Calculated properties

We ran r2SCAN+rVV10 on a freestanding (111)-oriented ZrO2 thin film 5 cation layers thick, cut from the ferroelectric orthorhombic Pca2_1 phase (polar axis c, with 4 × (O replaced by NH) on each face per 46 Å² cell) (remark: not checked against measurements; includes the effect of the field from its faces' net charge) and found that its surface excess energy per unit area, averaged over the top and bottom surfaces and referenced to the crystal and free NH3 and H2O at 0 K is 3.098 J/m2, its E_rel w.r.t. bulk monoclinic P21/c, NH3(g) and H2O(g) at 0 K is 919.5 meV per cation and its formation energy per NH replacing one O of the pristine slab, using NH3 and producing H2O (negative if favorable) is 1.077 eV.
When a slab model of the tetragonal Hf0.5Zr0.5O2 (100) surface (P42/nmc, free-standing, 7 cation layers) (indexed on a 3.6 × 3.6 × 5.2 Å cell, Hf and Zr in alternate planes, bare) is calculated with LDA on r2SCAN+rVV10 geometries (remark: not checked against measurements; the film left that phase as it relaxed, and what it became depends on the search), the surface excess energy per unit area relative to the parent crystal, averaged over both sides is 1.663 J/m2, the ΔE vs. bulk monoclinic (P21/c) is 634.5 meV per cation and the absolute vacuum-level difference between the two surfaces is 0.00 eV.
When a freestanding (101)-oriented HfO2 thin film 8 cation layers thick, cut from the ferroelectric orthorhombic Pca2_1 phase (polar axis c, with 1 × (3 O replaced by 2 N) on each face per 36 Å² cell, faces named by its polarization as cut) is calculated with HSE06 on r2SCAN+rVV10 geometries (remark: not checked against measurements; the film left that phase as it relaxed, and what it became depends on the search), the surface excess energy per unit area, averaged over the top and bottom surfaces and referenced to the crystal and free NH3 and H2O at 0 K is 3.395 J/m2, the E_rel w.r.t. bulk monoclinic P21/c, NH3(g) and H2O(g) at 0 K is 1036.6 meV per cation, the total energy change from the clean film per replacement of 3 O by 2 N, with NH3 uptake and H2O release (exothermic if negative) is 3.344 eV and the vacuum level offset ΔE_vac (positive polar face minus negative polar face) is 0.01 eV.